DFT results

Ga$_{2}$Al$_{2}$BP$_{5}$ in Cm, neutral vacant gallium site (site 1 of 2), 30-site supercell by PBE+D3(BJ) (remark: doubtful) => net spin magnetisation per cell 0.082 μB, maximum atom-resolved spin moment 0.015 μB
Zr$_{2}$TiN$_{3}$ in P2/m by DFT-r2SCAN => DOS within ~0.4 eV of E$_{F}$ 0.389 states/eV per atom
BaSrTiHfO6 in I-4, (100) surface, 5.7 Å film by DFT-PBEsol => average nearest-neighbor distance 2.015 Å, separation of the film's two opposite outermost atomic planes 4.782 Å, shortest interatomic distance 1.765 Å
MgTe in Fm-3m, (001) surface, 9.0 Å film by TPSS => E$_{vac}$ − E$_{CBM}$ 4.30 eV
Pb$_{4}$HfZrTi$_{2}$O$_{12}$ in I4mm by DFT-PBEsol => mean atomic volume 13.3 Å^3/atom
rock-salt vanadium carbide(001) surface, 6.3 Å thin film by DFT-PBE => work function φ 4.07 eV [measured: VC (Fm-3m): work function = 3.85 eV (298 K)]
In$_{4}$Ga$_{4}$P$_{2}$SbAs$_{5}$ in Fmm2 by DFT-PBE => mixing energy relative to In$_{2}$Ga$_{2}$PAs$_{3}$ and In$_{2}$Ga$_{2}$PSb$_{3}$ in the Pmm2 structure 6.314 meV atom⁻¹
zirconium disilicide (ZrSi$_{2}$) in Cmcm, (001) facet, 7.4 Å thin film by DFT-PBE => average nearest-neighbor distance 2.525 Å, separation of the film's two opposite outermost atomic planes 5.744 Å, shortest interatomic distance 2.389 Å